A Hg-for-Zr substitution in monoclinic zirconium(IV) oxide [P21/c] (overall spin moment 1 μB when the defect charge is -3, 0 μB when it is -4) was studied in DFT-HSE06 (remark: one charge is never the lowest (negative U); it has rearranged away from the named sites; the host also self-traps holes; such barriers missed their lab check, and real ones can be far lower), where its classical barrier to hole trapping by the defect in charge state -4, from configuration-coordinate curves equals 2.15 eV and its Marcus hole-capture barrier, q = -4 equals 0.93 eV.

Within HSE06 ΔSCF on r2SCAN+rVV10 geometries, a Si atom (in C3H10NSi; bonded to N and 3 C) of reacted SiMe3(NHSiMe3) (split into C3H9Si (on O) and C3H10NSi (on Hf)) on clean (-111)-oriented monoclinic HfO2 surface (areal coverage of 0.76 per square nanometer) (remark: not checked against measurements; other products may be lower) is found to have a core-level Si 2p3/2 binding-energy shift (relative to Si bonded to N and 3 C in gaseous SiMe3(NHSiMe3)) of -0.75 eV.

Within ωB97M-V//ωB97X-D3(BJ), the gas-phase dissociation CF3OCF=CF2⁻ → CF3OCCF2 + F⁻ (parent molecule: perfluoro(methyl vinyl ether)) (remark: not checked against measurements) is found to have a dissociation energy at 0 K of 2.28 eV.

Slip by 1/6[11-2] on (111) in elemental silicon [Fd-3m] (glide set, free-electron concentration of 2×10²⁰ cm⁻³) was studied in HSE06 on r2SCAN geometries (remark: not checked against measurements), where its unstable SFE with out-of-plane relaxation only equals 2008 mJ/m² and its GSFE at full slip (normal relaxation only) equals 54.5 mJ/m².

The etch step *AsH + HF(g) → F (on 1 Ga) + *AsH-H (HF splitting its H-F bond) on GaAs(110), with one OH on each top Ga and one H on each top As (1.35 nm² slab cell) was studied in transition-state theory on ωB97M-V//r2SCAN+rVV10 (remark: not checked against measurements; a higher saddle may lie on the way; the surface is metastable, as it has a lower form), where its base-10 logarithm of the forward rate per unoccupied site in s⁻¹, from the gas at 1 Torr, 250 °C equals -6.6, its base-10 logarithm of the forward rate per unoccupied site in s⁻¹, from the gas at 1 Torr, 600 °C equals -3.1, its log10 of the first-order rate constant in s⁻¹ for reaction of the adsorbed reactant at 25 °C equals -15.8, its log10 of the first-order rate constant in s⁻¹ for reaction of the adsorbed reactant at 250 °C equals -3.8 and its log10 of the first-order rate constant in s⁻¹ for reaction of the adsorbed reactant at 600 °C equals 2.6.

Within r2SCAN+rVV10, the reaction [C2H3O2]* + HfCl4 → Cl* + [C2H3O2]HfCl3* at a full inhibitor layer of acetic acid (bound by AcOH + OH* → C2H3O2* + H2O; 5.7 per nm²) on wurtzite CoO(0001) with 5.7 bridging OH per nm² (a model of cobalt's native oxide) (1.40 nm² cell) (remark: not checked against measurements; a higher saddle may lie on the way; an unconfirmed saddle) is found to have a TS energy relative to separated reactants of -0.40 eV and a barrier height measured from the adsorbed state of 0.13 eV.

Ge–O bond cleavage in Ge(OH)F2-OGe(OH)3 (a cluster model of GeO2) by HCl in aqueous solution (microsolvated by 3 additional H2O, c(preassociated etchant) = 1 mol/L, competing associative path, not the lowest path found) was studied in LC-ωPBE-D3(BJ)/SMD//B3LYP-D4 (remark: this method missed its lab check), where its largest free energy barrier at 25 °C measured from the reactants or any preceding minimum equals 28.1 kJ/mol.

Within DFT-HSE06, the As-H pair (As_Si–H_i) in 4H-carborundum [P63mc] (4H polytype, charge +1, spin 1/2, on the quasi-cubic site of Si, about Cs symmetry, nucleus: Si with 4 C at 1.87 to 1.88 Å and 1 H at 2.10 Å, 3.23 Å from the atom with the most spin, mean of 2 alike) (remark: this charge is never the stable one; the isotropic part lacks core polarization) is found to have an isotropic HFCC of ²⁹Si of -34.4 MHz and a silicon-29 dipolar hyperfine coupling constant (A∥ − A_iso)/2 of -1.30 MHz.